Simulation summary

At the r2SCAN+rVV10 level, a slab model of the orthorhombic Pca21 HfO₂ (110) surface (free-standing, 8 cation layers) (polar axis c, with 2 × (O replaced by 2 F) on each face per 36 Å² cell) (remark: not checked against measurements) shows a surface energy (mean of both faces, relative to the crystal and free HF and H2O at 0 K) of -0.3 J/m², an E_form referenced to monoclinic P21/c bulk and free molecular HF and H₂O at 0 K of -42.3 meV per cation, an E(parent bulk) − E(monoclinic P21/c bulk) of 44.8 meV per cation, a ΔE_rxn per O exchanged for 2 F (clean-slab reference, HF consumed, H₂O formed, negative if favored) of -2.709 eV, an absolute vacuum-level difference between the two surfaces of 0.01 eV and an IE shift vs. bare film (from bulk E_v, avg. of both faces) of 3.49 eV. At the PBEsol on r2SCAN+rVV10 geometries level, an isolated slab with 8 metal-atom layers built from bulk P21/c ZrO₂ in the (1̄01) orientation (in-plane lattice relaxed, with areas as cut, bare) (remark: not checked against measurements) shows a surface energy (mean of both faces) of 1.3 J/m², an E_rel (reference: bulk monoclinic P21/c) of 358.6 meV per cation and an absolute vacuum-level difference between the two surfaces of 0.01 eV. According to LDA on r2SCAN+rVV10 geometries, a slab model of the orthorhombic Pca21 Hf₀.₅Zr₀.₅O₂ (010) surface (free-standing, 6 cation layers) (polar axis c, Hf and Zr in alternate planes, with 1 H2O taken up on each face per 27 Å² cell) (remark: the same calculation in r2SCAN+rVV10 missed its lab check) has a surface energy (mean of both faces, relative to the crystal and free H2O at 0 K) of 0.7 J/m² and a ΔE_ads per H₂O vs. the bare slab (exothermic if negative) of -2.227 eV.